Crystal  Space group  Case  Theory  Result
Zr2GeSiTe8  Pmmm  -  DFT-PBE  density of states within about 0.4 eV of the Fermi energy 0.636 states/eV per atom
SnSi3  P-4m2, No. 115  biaxial ε_∥ = +1%, (110) plane  DFT-PBE  mean atomic volume 24.2 A^3/atom
Ge2SeTe  P4/mmm  at 2 GPa  DFT-r2SCAN  cell parameter a 4.061 angstrom; cell parameter along the c axis 5.744 angstrom; calculated density 6.168 g cm⁻³; mean nearest-neighbour distance 2.871 angstrom; shortest bond length from Te to its first coordination sphere 2.871 angstrom; maximum distance from Te to its first-shell neighbors 2.872 angstrom
CdZnCl4  I-4, No. 82  -  DFT-PBEsol  mean atomic volume 27.8 A^3/atom
GeSi7  Pm, No. 6  -  PET-MAD-S 1.6 (machine-learned potential)  mean atomic volume 20.5 A^3/atom
alpha-GeTe  R3m  -2.4% biaxial strain in the (10-10) plane  DFT-PBEsol  frequency of the lowest Γ-point optical mode (negative values denote imaginary frequencies) 86.72 1/cm
SnZnS2  R3m, No. 160  biaxial ε_∥ = +2.4%, (0001) plane  rev-vdW-DF2  energy relative to the unstrained structure 8.510 meV/atom
InBAl2N4  Pm, No. 6  -  DFT-PBEsol  hole effective mass m_h* harmonically averaged over directions 0.648 m0